DFT results

At the r2SCAN+rVV10 level, a surface Mo atom (bonded to 10 Mo, and to Si of the adsorbate; level with the adsorbate-free surface's top heavy atom; one of 2 alike) beside reacted SiH2 (split into SiH (on Mo) and H (on Mo)) on bare Mo(110) (coverage 0.89 per nm²) (remark: other products may be lower) shows a shortest Mo–Mo bond length of 2.64 Å, a d_max(Mo–Mo) of 3.30 Å and a Mo–Si(ads) bond length of 2.43 Å.